When a neutral v_F center (site 2 of 5) in monoclinic PtAg₃F₇ (space group Cm) (33-atom cell) is calculated with r2SCAN, the net magnetic moment of the simulation cell (spin only) is 1 μ_B and the highest spin magnetic moment among all atomic sites is 0.441 μ_B.
We ran HSEsol on a Sn_W center in trirutile V₂WO₆ (1 in 4) and found that its net magnetic moment of the simulation cell (spin only) is 14 μ_B and its highest spin magnetic moment among all atomic sites is 1.615 μ_B.